Simulation summary

crystal  case  method  result
gas-phase abstraction NbH3Cp2 + Cl → NbH2Cp2 + HCl  -  ωB97X-D3(BJ)  r(Cl–H) for the bond formed in the second product 1.28 Å; Mayer bond index for the Cl-H bond formed in the second product 0.99; Hirshfeld charge at the Cl center of the second product -0.13 e
the transition state of the gas-phase oxidative addition Rh(hfac)(CO) + HCl → RhH(hfac)Cl(CO)  singlet path, step 2 of 2; hfac: hexafluoroacetylacetonate  ωB97X-D3(BJ)  length of the Cl–H bond that is cleaved in the reaction 1.55 Å; Mayer bond order of the reaction's scissile Cl–H bond 0.51; distance between the Rh and Cl atoms that become bonded in the reaction 2.34 Å; Mayer bond order (MBO) of the Rh–Cl bond created during the reaction 0.68; distance between the Rh and H atoms that become bonded in the reaction 1.64 Å; Mayer bond order (MBO) of the Rh–H bond created during the reaction 0.52